First-principles data

At the r2SCAN+rVV10 level, the reaction O-H* + MoO2Cl2 → O-MoO2Cl* + HCl at a full inhibitor layer of butanoic acid (bound by nPrCOOH + OH* → C4H7O2* + H2O; 3.4 per nm²) on amorphous SiO2 with 4.1 OH per 100 Å² of surface (1.45 nm² surface unit cell) (remark: not checked against measurements; one patch of a glass that a learned potential made; the separated products may be too high; the slab has a lower form) shows an overall energy change of reaction from isolated reactants to isolated products of 0.69 eV.
At the r2SCAN+rVV10//rev-vdW-DF2 level, the Langmuir–Hinshelwood step Al(CH3)3Cl* + Rh(CO)2* → Al(CH3)2Cl* + Rh(CH3)(CO)2* on Rh(111) (remark: this method puts whole depositions too far uphill; a pose with a barely broken bond is lower; the slab's lower magnetic state isn't used) shows a Δ_rE for separately adsorbed species of -1.36 eV.
At the r2SCAN+rVV10//rev-vdW-DF2 level, the decomposition of SiH2I2* to SiH2I* + I* over silicon-terminated tetragonal MoSi2(112) with preadsorbed oxygen (12.1 atoms/nm²) (1.24 nm² surface supercell) (remark: not checked against measurements; the surface itself rearranges; the layer has a lower arrangement that the search missed; may include a further rebuilding of the surface) shows a Δ_rE for separately adsorbed species of -0.16 eV.
According to rev-vdW-DF2, the Langmuir–Hinshelwood step Al(CH3)2* + MoCl4* → Al(CH3)2Cl* + MoCl3* on Mo(111) (remark: this method puts whole depositions too far uphill) has a Δ_rE for separately adsorbed species of -2.04 eV.